ordered HfS₁.₅Se₀.₅ (P3m1), substitutional Lu on the Hf site (next to 6 S), 1 out of 8 | TPSS (remark: doubtful: it includes the strain energy of another functional's geometry) | substitution energy 0.2 eV
LaAgSb₂ (P4/nmm) | r2SCAN (remark: doubtful: it includes the strain energy of another functional's geometry) | formation enthalpy -0.8 eV/atom
Ge₂Sb₂Te₅ (Cm), (010) surface plane, 6.1 Å thin film | LDA (remark: doubtful: it includes the strain energy of another functional's geometry) | specific surface energy 0.2 J/m2
Hf5NbC6 (C2/m) | PBE | cell parameter a 5.652 Å | b-axis length 9.793 Å | c-axis length 5.654 Å | density ρ 11.90 g/cm^3 | mean nearest-neighbour (NN) spacing 2.291 Å | lattice parameter β (conventional cell) 109.5 degrees
CaZrTa2O8 (C2), neutral O vacancy (site 2 of 4), 24-atom cell, from the pure elements | MACE-MPA-0 (machine-learned potential) | ΔEf 5.8 eV
BaNiS₂ (P4/nmm), (100) surface plane, 6.5 Å thin film | r2SCAN | work function Φ 4.0 eV
InGa₂AlSb₄ (R3m), neutral antisite Al on the Ga sublattice (site 1 of 2), supercell of 32 atoms | r2SCAN | mean radial displacement of the defect's first coordination shell (positive outward) 0.008 Å | maximum displacement of a host atom from its unrelaxed position 0.010 Å
Co2GaAl2 (P3m1), Zn substituting for Al (6-fold site), 1 in 12 | LDA (remark: doubtful: it includes the strain energy of another functional's geometry) | substitution energy 1.0 eV